Simulation summary

r²SCAN + dilute-defect thermodynamics with r²SCAN vibrations run on Ni2Si (Pnma), interstitial Ni, Ni-Ni dumbbell on Ni's site, oriented about ⟨001⟩ (remark: not checked against measurements) finished: base-10 logarithm of the equilibrium number of defects per lattice site at 400 °C in the stoichiometric compound = -22.4, log10 ceq (per lattice site) at 400 °C, Ni-rich by 0.2 at.% = -21.0, log10 ceq (per lattice site) at 400 °C, Si-rich by 0.2 at.% = -26.8